formula  space group  case  method  density of states within about 0.2 eV of the Fermi energy [states/eV per atom]  strain-induced change in total energy [meV per atom]  mean in-plane stress (negative in compression) [GPa]
Zr$_2$Zn$_3$Al$_3$ intermetallic  Pmmm, #47  +1.5% biaxial strain in the (100) plane  DFT-PBEsol  0.301  4.816  3.196